Computed values

compound	space group	system	functional	remark	result
La4Ga3Sn	Pmm2, #25	V_Ga^{×} (site 1 of 3), 32-atom cell	HSE12s	-	electronic density of states near the Fermi level (within about 0.4 eV) 0.834 states/eV per atom
Sc2Cd	Fmmm, #69	-	HSE06 hybrid DFT	-	calculated E_gap 0.00 eV
Sc3TiN4	Cmmm, #65	C_N (next to 5 Sc and 1 Ti), 1 in 16	DFT (PBEsol)	-	electronic density of states near the Fermi level (within about 0.4 eV) 0.159 states/eV per atom
ordered Sr0.8Ca0.2S	I4/mmm, #139	(100) facet, 6.3 Å film	r2SCAN meta-GGA	-	ionisation energy 3.90 eV
tetragonal PbTiO3	-	Ru_Pb, 1 in 8	WC	doubtful	calculated maximum bandgap in the neighbourhood of the Fermi energy 0.646 eV
WCr3	P4/mmm, #123	-	r²SCAN+rVV10	doubtful	electronic density of states near the Fermi level (within about 0.4 eV) 0.268 states/eV per atom; DOS spin polarization near EF -20.18 %; maximum atom-resolved spin moment 2.527 μ_B
Zr5Sn3C	P63/mcm	In substituting for Sn, 1 in 12	HSE06 hybrid DFT	-	electronic density of states near the Fermi level (within about 0.4 eV) 0.456 states/eV per atom
FeCoPtNi	R3m, #160	(11-20) facet, 7.8 Å film	vdW-DF-C09	-	WF 4.57 eV